V$_4$AuSiB$_2$ (space group Amm2, no. 38)
functional: HSE06 hybrid DFT
calculated band gap: 0.0 eV

LaYAsSb(11$\bar{2}$0) (space group R3m, no. 160), 6.5 Å thick layer
functional: DFT (PBEsol)
density of states within about 0.2 eV of the Fermi energy: 0.464 states/eV per atom